First-principles data

Task: estimate the r2SCAN+rVV10 result for initially bare TiN(100), after adsorbing 16.8 S per nm² (0.71 nm² cell) (remark: a rebuilt layer, which a real surface needn't reach; from a provisional projection; the slab may be too thin).
Answer: mean ICOHP of the intact back bonds to N before the modification (surface Ti bonded to 2 S of the added atoms) -3.11 eV and mean ICOHP of the intact back bonds to N after the modification (surface Ti bonded to 2 S of the added atoms) -2.73 eV

Task: estimate the r2SCAN+rVV10 result for HCl-dosed β-Si3N4(10-10) with 4.5 nm⁻² NH2 and 4.5 nm⁻² NH, at HCl coverage 4.5 nm⁻² (lateral cell area of 1.32 nm²) (remark: from a provisional projection).
Answer: mean ICOHP of the intact back bonds to N before the modification (surface Si bonded to 1 Cl of the added atoms) -8.15 eV and mean ICOHP of the intact back bonds to N after the modification (surface Si bonded to 1 Cl of the added atoms) -8.30 eV